crystal	system	functional	remark	0 K thermochemical threshold energy [eV]
the gas-phase dissociative ionization e⁻ + SH(NMe2) → SH + NMe2⁺ + 2 e⁻	-	ωB97M-V//ωB97X-D3(BJ)	not checked against measurements; a ground state's spin is unsure; the ion is taken intact, though it has a lower isomer	11.36
gas-phase dissociative ionization e⁻ + SiH2(NMe2)2 → SiH(NMe2)2⁺ + H + 2 e⁻	-	CCSD(T)//ωB97X-D3(BJ)	not checked against measurements	9.30
dissociative electron attachment to gas-phase LaBr$_{2}$(NH$_{2}$) yielding Br⁻ and LaBr(NH$_{2}$)	-	ωB97M-V//ωB97X-D3(BJ)	not checked against measurements	1.55
gas-phase ion-pair formation e⁻ + nacnac → CH3NC(CH3)CHCCH3⁻ + NMe⁺ (rearranged) + e⁻	parent molecule: the neutral radical of the N,N'-dimethyl-2,4-pentanediiminato ligand	r²SCAN-D4//ωB97X-D3(BJ)	not checked against measurements	10.54
electron-induced heterolytic cleavage InCl$_{2}$(OH$_{2}$) → InCl(OH$_{2}$)⁺ + Cl⁻ in the gas phase	-	PBE0-D3(BJ)//ωB97X-D3(BJ)	not checked against measurements	7.14
gas-phase dissociative electron attachment e⁻ + AuMe(PH3) → Au(PH3) + CH3⁻	-	r²SCAN-D4//ωB97X-D3(BJ)	not checked against measurements	3.17
reaction SiFI3(g) + e⁻ → SiFI2⁻(g) + I(g)	-	PBE0-D3(BJ)//ωB97X-D3(BJ)	not checked against measurements	-0.03
the gas-phase dissociative electron attachment e⁻ + C6H5I → C6H4I (SMILES Ic1[c]cccc1) + H⁻	parent molecule: iodobenzene	CCSD(T)//ωB97X-D3(BJ)	not checked against measurements	4.10
gas-phase dissociative ionization e⁻ + Al(iPr)3 → Al(iPr)2⁺ + iPr + 2 e⁻	-	PBE0-D3(BJ)//ωB97X-D3(BJ)	not checked against measurements	8.79
the gas-phase dissociative electron attachment e⁻ + Pt(CO)3 → Pt(CO)2⁻ + CO	-	PBE0-D3(BJ)//ωB97X-D3(BJ)	not checked against measurements	0.04
gas-phase electron–GaClI collision process yielding the GaCl⁺ fragment ion, a neutral I atom and 2 free electrons	-	CCSD(T)//ωB97X-D3(BJ)	not checked against measurements	10.74
the gas-phase dissociative ionization e⁻ + SnH2Cl → SnHCl + H⁺ + 2 e⁻	-	r²SCAN-D4//ωB97X-D3(BJ)	not checked against measurements	15.29
process C$_{2}$H$_{5}$I(g) + e⁻ → CH$_{3}$CHI(g) + H⁺(g) + 2e⁻	parent molecule: iodoethane	PBE0-D3(BJ)//ωB97X-D3(BJ)	-	17.64
gas-phase negative ion formation via e⁻ + CoOCl → CoO⁻ + Cl	-	PBE0-D3(BJ)//ωB97X-D3(BJ)	not checked against measurements; a ground state's spin is unsure	2.56
the gas-phase ion-pair formation e⁻ + IrMeCl2 → IrCl2⁻ + CH3⁺ + e⁻	-	PBE0-D3(BJ)//ωB97X-D3(BJ)	not checked against measurements	9.43
gas-phase ion-pair formation e⁻ + HfCl3(acac) → HfCl2(acac)⁺ + Cl⁻ + e⁻	acac: acetylacetonato	PBE0-D3(BJ)//ωB97X-D3(BJ)	not checked against measurements	6.83
reaction RuF3(OH)(g) + e⁻ → RuF3⁺(g) + OH⁻(g) + e⁻	-	B2GP-PLYP-D3(BJ)//ωB97X-D3(BJ)	not checked against measurements; a ground state's spin is unsure	11.61
dissociative attachment (e + Bi(SH) → SH⁻ + Bi, gas phase)	-	B2GP-PLYP-D3(BJ)//ωB97X-D3(BJ)	not checked against measurements	0.09
the gas-phase dissociative electron attachment e⁻ + SiCl2(OiPr) → SiCl(OiPr)⁻ + Cl	-	CCSD(T)//ωB97X-D3(BJ)	not checked against measurements	2.22
gas-phase ion-pair formation e⁻ + Se(SiMe3)2 → Se(SiMe3)⁻ + SiMe3⁺ + e⁻	-	ωB97M-V//ωB97X-D3(BJ)	not checked against measurements	7.25
gas-phase dissociative electron attachment e⁻ + P(vinyl)3 → P(vinyl)2 + C2H3⁻	-	r²SCAN-D4//ωB97X-D3(BJ)	not checked against measurements	2.31
gas-phase dissociative ionization e⁻ + InH2(NHMe) → InH(NHMe)⁺ + H + 2 e⁻	-	B2GP-PLYP-D3(BJ)//ωB97X-D3(BJ)	not checked against measurements	9.47
electron-induced heterolytic cleavage SnClBr$_{3}$ → SnClBr$_{2}$⁺ + Br⁻ in the gas phase	-	ωB97M-V//ωB97X-D3(BJ)	not checked against measurements	8.06
gas-phase dissociative electron attachment e⁻ + InMe2(OAc) → InMe2⁻ + OAc	-	PBE0-D3(BJ)//ωB97X-D3(BJ)	not checked against measurements	3.18
the gas-phase dissociative electron attachment e⁻ + 4-ClC6H4NH2 → C6H5ClN⁻ (SMILES [NH]c1ccc(Cl)cc1) + H	parent molecule: 4-chloroaniline	ωB97M-V//ωB97X-D3(BJ)	not checked against measurements	2.07
electron-induced heterolytic cleavage CFCl$_{2}$ → CFCl⁺ + Cl⁻ in the gas phase	-	r²SCAN-D4//ωB97X-D3(BJ)	not checked against measurements	9.07
gas-phase dissociative ionization e⁻ + LiCp → Li⁺ + Cp + 2 e⁻	-	ωB97M-V//ωB97X-D3(BJ)	not checked against measurements	9.05
gas-phase dissociative electron attachment e⁻ + HiPr-fmd → (CH3)2CHNCHNH + iPr⁻	parent molecule: N,N'-diisopropylformamidine	r²SCAN-D4//ωB97X-D3(BJ)	not checked against measurements	3.47
gas-phase dissociative ionization e⁻ + Mo(MeCp)(CO)(NO) → Mo(CO)(NO) + MeCp⁺ + 2 e⁻	-	ωB97M-V//ωB97X-D3(BJ)	not checked against measurements; the double hybrid and the other functionals disagree; a ground state's spin is unsure	12.56
process C$_{2}$F$_{5}$Cl(g) + e⁻ → C$_{2}$F$_{5}$(g) + Cl⁺(g) + 2e⁻	parent molecule: chloropentafluoroethane	CCSD(T)//ωB97X-D3(BJ)	-	16.52
gas-phase negative ion formation via e⁻ + SnF$_{3}$I → SnF$_{3}$⁻ + I	-	PBE0-D3(BJ)//ωB97X-D3(BJ)	not checked against measurements	-1.56
gas-phase EI fragmentation pathway Cr(CO)$_{5}$ + e⁻ → [Cr(CO)$_{4}$]⁺ + CO + 2e⁻	-	ωB97M-V//ωB97X-D3(BJ)	far from the other functionals; a ground state's spin is unsure	7.79